Calculated properties

Q: What does r2SCAN+D4 give for CsCdSb (space group P4/nmm)?
A: The atomic volume is 36.5 Å³ per atom.

Task: estimate the r²SCAN result for cubic Na₂MoO₄ (uniaxially strained by +1% along [001]).
Answer: density ρ 3.650 g/cm3, average nearest-neighbor distance 1.946 Å, min. Na–1NN distance 2.376 Å, longest Na bond length in the first coordination shell 2.410 Å and strain averaged over the two transverse directions -0.224 %
As measured, unstrained Na2MoO4 (Fd-3m) has a density of 3.5 g/cm³.

Task: estimate the WC result for ordered Mg₀.₅Zn₀.₅O (space group P6̄m2, No. 187) ((101̄0)-plane biaxial strain: -0.5%).
Answer: theoretical energy gap 1.26 eV
In experiments on Mg0.5Zn0.5O (alloy), the band gap is 4.5 eV (film).

Q: What does MACE-MPA-0 (machine-learned potential) give for Pt2Si (space group I4/mmm) (+3.6% biaxial strain in the (110) plane) (remark: doubtful)?
A: The E(ε) − E(0) is 27.19 meV per atom and the average of the two in-plane principal stresses (tension taken as positive) is 7.980 GPa.

Task: estimate the PET-OMAD-S (machine-learned potential) result for WTaSi₄ (space group Cmme, No. 67).
Answer: atomic volume 13.9 Å³ per atom

Task: estimate the DFT-LDA result for In2AlSb3 (space group P3m1) (remark: doubtful: it includes the strain energy of another functional's geometry).
Answer: heat of formation -0.11 eV atom⁻¹

Task: estimate the r²SCAN result for a 2D slab of GaS (uniaxial strain εyy = +0.5%, y in-plane and ⊥ shortest lattice vector).
Answer: ionization potential (IP) 6.51 eV

Task: estimate the GGA-PBE result for ordered Mg₀.₂₅Cd₀.₇₅Se (space group Amm2, No. 38) (uniaxially strained by +1.5% along [100]).
Answer: a-axis lattice constant 4.421 Å, cell length b 8.702 Å, c-axis lattice parameter 12.15 Å, density ρ 4.812 g/cm3, average nearest-neighbor distance 2.646 Å and min. Cd–1NN distance 2.678 Å

Q: What does r²SCAN give for Ta₃Ge₄Si₂ (space group C2, No. 5)?
A: The D(E) averaged from about 0.2 eV below to about 0.2 eV above EF is 0.360 states/eV per atom.

Q: What does GGA-PBEsol give for wurtzite MgTe (space group P6₃mc, No. 186) ((0001)-plane biaxial strain: -2.4%)?
A: The εs is 7.8.
Measurements on unstrained MgTe (β, wurtzite, P63mc) find a static permittivity of 6.1.

Task: estimate the Tersoff (force field) result for Ge9Si (space group I-4m2) (+3.6% shear strain between [001] and [100]).
Answer: lowest q = 0 optical phonon frequency ν_opt (minus sign if imaginary) 80.91 cm⁻¹

Q: What does PBE+U give for NdMn4Cu3O12 (space group Im-3)?
A: The atomic volume is 10.4 Å³ per atom.

Q: What does r²SCAN give for GeSi₂O₆ (space group C222, No. 21) (P = 12 GPa) (remark: doubtful)?
A: The hole effective mass (harmonic mean over directions) is 2.268 mₑ.

Q: What does PET-MAD-S 1.6 (machine-learned potential) give for CdSn2As2 (space group R-3m)?
A: The atomic volume is 24.8 Å³ per atom.

Task: estimate the GGA-PBEsol result for TaTi₃Si₄ (space group Pmmm, No. 47) (at the lattice parameters of ZrTi₃Si₄).
Answer: D(E) averaged from about 0.2 eV below to about 0.2 eV above EF 0.620 states/eV per atom

Q: What does GGA-PBEsol give for PtSnS (space group P2₁3, No. 198) (applied [110]–[001] shear of +2.25%) (remark: doubtful)?
A: The hole effective mass (harmonic mean over directions) is 0.347 mₑ.